DFT results

hexagonal Mg₃Ni₂Ir₃B (No. 189); DFT (r2SCAN); μ0M: 0.14 T; degree of spin polarisation at the Fermi energy: -31 %
monoclinic Fe₂Ni₃ (No. 12); DFT (r2SCAN); μ0M: 1.67 T; degree of spin polarisation at the Fermi energy: -59 %; vs observed: Fe0.4Ni0.6 (alloy, Fm-3m): saturation moment per atom = 1.45 μB
monoclinic La₂ZnRhO₆ (No. 14); DFT (r2SCAN); μ0M: 0.094 T
NiMn7(PO4)12 (P1); r2SCAN+U; μ0M: 0.075 T; degree of spin polarisation at the Fermi energy: 100 %
triclinic C₁₄H₁₈N₁₂NiO₈ (No. 2); r2SCAN+rVV10; μ0M: 0.046 T
MnNi9Sn2 (P4/mmm); DFT (r2SCAN); μ0M: 0.54 T; degree of spin polarisation at the Fermi energy: -49 %
rhombohedral Cs₂Lu₇CCl₁₈ (No. 148); r2SCAN+rVV10; μ0M: 0.016 T; degree of spin polarisation at the Fermi energy: 99 %
hexagonal MnGaAm₃S₇ (No. 173); DFT (r2SCAN); μ0M: 0.80 T; degree of spin polarisation at the Fermi energy: 99 %
monoclinic K₂MgUS₄ (No. 10); r2SCAN+rVV10; μ0M: 0.12 T
SrCuSi4O10 (P4/ncc); DFT (r2SCAN); μ0M: 0.055 T
orthorhombic Cs₅P₂I₂ (No. 64); r2SCAN+rVV10; μ0M: 0.030 T
monoclinic Mn₃Al₄Si₂ (No. 5); DFT (r2SCAN); μ0M: 0.069 T; degree of spin polarisation at the Fermi energy: -32 %
antiperovskite Mn₃InN (No. 221); DFT (r2SCAN); μ0M: 0.59 T; degree of spin polarisation at the Fermi energy: -12 %; vs observed: saturation moment per atom = 0.618 μB (perovskite, ferromagnetic, per Mn atom)
trigonal Cs₃Mg₂PuCl₉ (No. 164); r2SCAN+rVV10; μ0M: 0.16 T
trigonal Ra₃AmTa₂O₉ (No. 164); DFT (r2SCAN); μ0M: 0.34 T; degree of spin polarisation at the Fermi energy: 100 %
orthorhombic Cr₂Ru₅Ir (No. 38); DFT (r2SCAN); μ0M: 0.18 T; degree of spin polarisation at the Fermi energy: 10 %